Formula & Symmetry & Case & Method & Remark & Result \\
\hline
Pd2Si (palladium silicide) & P-62m, #189 & O interstitial (O_i), minimum-energy position, for H2O decomposing to dissolved O and free H2 & RPBE on rescaled r2SCAN geometries & not checked against measurements & solution energy E_sol excluding zero-point energy 2.23 eV; solution energy with zero-point vibrational energy (ZPVE) evaluated at the r2SCAN level 2.01 eV \\
Ni3Si (trinickel silicide) & Pm-3m, #221 & F bound to the Ni vacancy, F with 1 Si and 2 Ni neighbors, incl. vacancy formation, μ_F from HF with H2 released, μ_Ni from pure Ni & PBEsol on rescaled r2SCAN geometries & not checked against measurements & solution energy E_sol excluding zero-point energy 4.12 eV; solution energy with zero-point vibrational energy (ZPVE) evaluated at the r2SCAN level 4.06 eV \\
ordinary-density a-SiO2 constructed with a bond-switching algorithm & - & one N2 molecule, most favorable site in one cell, center to nearest glass atom 3.24 Å before insertion, shortest contact after insertion 3.15 Å for N–O & rev-vdW-DF2 on r2SCAN+rVV10 geometries & not checked against measurements; the glass is a bond-switching model & E_sol (vs. free gas, < 0 if bound) -0.27 eV \\
B- and P-doped silica glass with B:P:Si = 3:2:14 (simulated as Si28B6P4O75) & - & one CO2 molecule, deepest energy well in a single cell, centered 2.8 Å from the closest atom of the undisturbed matrix, with a closest O–O contact of 2.78 Å & PBE0-D3(BJ) on r2SCAN+rVV10 geometries & not checked against measurements; the glass is a bond-switching model & E_sol (vs. free gas, < 0 if bound) -0.27 eV \\
NiAl (nickel monoaluminide) & Pm-3m, #221 & Sn substituting for Ni (SnNi), Δμi ≤ 0 and vacancy E_f ≥ 0 as the only bounds on the rich limits, no limits from other compounds & RPBE on r2SCAN geometries & not checked against measurements & defect formation energy of dissolved Sn, Ni-rich chemical potentials, bulk Sn reference 3.39 eV; defect formation energy of dissolved Sn, Al-rich chemical potentials, bulk Sn reference 2.35 eV \\
added Mo atom in a-HfSiO4 & - & q = +1, EF = Eg/2 above the VBM, average of the lowest-energy sites of all cells & PBEsol on r2SCAN geometries & not checked against measurements; a learned potential made the glass & dissolution energy relative to bulk Mo 3.41 eV; solution energy relative to an isolated Mo atom -3.71 eV \\
OsAl & Pm-3m, #221 & F bound to the Al vacancy, F coordinated by 2 Al, one Os displaced from its lattice site onto the Al sublattice, vacancy formation energy included, referenced to F2 gas and elemental Al & PBEsol on rescaled r2SCAN geometries & not checked against measurements & solution energy E_sol excluding zero-point energy 1.14 eV; solution energy with zero-point vibrational energy (ZPVE) evaluated at the r2SCAN level 1.14 eV \\
Mo2C & Pbcn & W on Mo's site & RPBE on r2SCAN geometries & not checked against measurements & W impurity formation energy, referenced to bulk W and bulk Mo 0.12 eV \\
V (vanadium) & Im-3m, #229 & C interstitial (C_i), C at the most stable site, with 6 V neighbors, diamond reference & RPBE on rescaled r2SCAN geometries & the same calculation in r2SCAN missed its lab check on heats of solution; run without spin, though r2SCAN would give the crystal moments & solution energy E_sol excluding zero-point energy -1.03 eV \\
added Li atom in a-Zr2Al2O7 & - & q = +1, EF = Eg/2 above the VBM, average of the lowest-energy sites of all cells & HSE06 on r2SCAN geometries & not checked against measurements; a learned potential made the glass & solution energy relative to an isolated Li atom -4.01 eV \\
TiSi2 & Fddd & C trapped at a vacancy of Ti, C next to 4 Si, including the vacancy's formation, C taken from CH4 with release of H2, removed Ti referred to the pure element & DFT-r2SCAN & not checked against measurements & solution energy E_sol excluding zero-point energy 6.88 eV; ZPE-corrected solution energy 6.30 eV \\
hydrogenated amorphous silicon nitride (SiN:H) with 20% H (modelled as Si44N62H26) & - & one H2 molecule, at one cell's lowest site, centred 2.37 Å from the nearest atom of the undisturbed glass, closest contact H to H 2.38 Å & PBE0-D3(BJ) on r2SCAN+rVV10 geometries & not checked against measurements; the glass is a bond-switching model & E_sol (vs. free gas, < 0 if bound) -0.19 eV \\